First-principles data

## tetragonal Mg$_{4}$In$_{4}$Sn (I4/mmm, No. 139)
r²SCAN results
electrons per atom (filled shells, Sn 5p): 3.3
band centre from the Fermi level (filled shells, Sn 5p): -3.18 eV

## orthorhombic BaO$_{2}$ (Pnma, No. 62)
r²SCAN results
electrons per atom (filled shells, Ba 5p): 5.9
band centre from the valence band top (filled shells, Ba 5p): -11.46 eV
electrons per atom (filled shells, O 2p): 4.7
band centre from the valence band top (filled shells, O 2p): -3.04 eV

## orthorhombic Pd$_{6}$Cu$_{5}$Au (Cmmm, No. 65)
r²SCAN results
electrons per atom (filled shells, Pd 4d): 9.5
band centre from the Fermi level (filled shells, Pd 4d): -2.29 eV
electrons per atom (filled shells, Cu 3d): 9.8
band centre from the Fermi level (filled shells, Cu 3d): -1.90 eV
electrons per atom (filled shells, Au 5d): 9.7
band centre from the Fermi level (filled shells, Au 5d): -4.12 eV

## ScTaB3 (Cmcm)
r²SCAN results
electrons per atom (filled shells, Sc 3d): 1.9
band centre from the Fermi level (filled shells, Sc 3d): -2.77 eV
electrons per atom (filled shells, Ta 5d): 3.9
band centre from the Fermi level (filled shells, Ta 5d): -2.96 eV
electrons per atom (filled shells, B 2p): 2.6
band centre from the Fermi level (filled shells, B 2p): -3.99 eV

## Ti2NbGa (Cmcm)
r²SCAN results
electrons per atom (filled shells, Ti 3d): 2.9
band centre from the Fermi level (filled shells, Ti 3d): -1.31 eV
electrons per atom (filled shells, Nb 4d): 4.5
band centre from the Fermi level (filled shells, Nb 4d): -1.49 eV
electrons per atom (filled shells, Ga 4s): 1.2
band centre from the Fermi level (filled shells, Ga 4s): -6.84 eV

## tetragonal Zr$_{4}$FeGa (P4/mcc, No. 124)
r²SCAN results
electrons per atom (filled shells, Zr 4d): 3.1
band centre from the Fermi level (filled shells, Zr 4d): -1.31 eV
electrons per atom (filled shells, Fe 3d): 6.7
band centre from the Fermi level (filled shells, Fe 3d): -2.42 eV
electrons per atom (filled shells, Ga 4s): 1.1
band centre from the Fermi level (filled shells, Ga 4s): -6.44 eV

## hexagonal Sc$_{3}$PdGa$_{3}$Si$_{2}$ (P$\bar{6}$2m, No. 189)
r²SCAN results
electrons per atom (filled shells, Ga 4p): 2.4
band centre from the Fermi level (filled shells, Ga 4p): -4.12 eV
electrons per atom (filled shells, Si 3p): 3.1
band centre from the Fermi level (filled shells, Si 3p): -3.69 eV

## monoclinic Cs$_{2}$ThTe$_{3}$ (C2/m, No. 12)
r2SCAN+rVV10 results
electrons per atom (filled shells, Cs 5p): 6.0
band centre from the valence band top (filled shells, Cs 5p): -8.08 eV
electrons per atom (filled shells, Th 6d): 2.3
electrons per atom (filled shells, Th 5f): 0.6
band centre from the valence band top (filled shells, Th 5f): -0.52 eV
electrons per atom (filled shells, Te 5s): 1.7

## Sc2WAl3 (P63/mmc)
r²SCAN results
electrons per atom (filled shells, Sc 3d): 1.7
band centre from the Fermi level (filled shells, Sc 3d): -1.52 eV
electrons per atom (filled shells, W 5d): 5.4
band centre from the Fermi level (filled shells, W 5d): -1.44 eV
electrons per atom (filled shells, Al 3p): 2.4
band centre from the Fermi level (filled shells, Al 3p): -3.00 eV

## La2IrSn4 (Amm2)
r²SCAN results
electrons per atom (filled shells, La 5d): 2.2
band centre from the Fermi level (filled shells, La 5d): -2.11 eV
electrons per atom (filled shells, La 4f): 0.2
band centre from the Fermi level (filled shells, La 4f): -1.38 eV
electrons per atom (filled shells, Ir 5d): 8.2
band centre from the Fermi level (filled shells, Ir 5d): -2.70 eV

## tetragonal W$_{2}$FeB$_{2}$ (P4/mbm, No. 127)
r²SCAN results
electrons per atom (filled shells, W 5d): 5.0
band centre from the Fermi level (filled shells, W 5d): -4.14 eV
electrons per atom (filled shells, Fe 3d): 6.6
band centre from the Fermi level (filled shells, Fe 3d): -3.37 eV
electrons per atom (filled shells, B 2p): 2.6
band centre from the Fermi level (filled shells, B 2p): -5.45 eV

## monoclinic RhAuBi$_{6}$ (C2/m, No. 12)
r2SCAN+rVV10 results
electrons per atom (filled shells, Rh 4d): 8.5
band centre from the Fermi level (filled shells, Rh 4d): -2.62 eV
electrons per atom (filled shells, Au 5d): 9.6
band centre from the Fermi level (filled shells, Au 5d): -5.23 eV
electrons per atom (filled shells, Bi 6s): 1.8
band centre from the Fermi level (filled shells, Bi 6s): -11.09 eV